Calculated properties

Q: What does ωB97M-V without VV10//ωB97X-D3(BJ) give for gaseous ZrF(OH) (name: fluoro(hydroxo)zirconium) (remark: not checked against measurements; a ground state's spin is unsure)?
A: The α_iso (static, electronic) is 12.6 Å3.

Task: estimate the r2SCAN meta-GGA result for the Pd_i defect in tetragonal O2Zr (remark: this charge state isn't settled).
Answer: Q_Bader(Pd), q = +2 0.81 e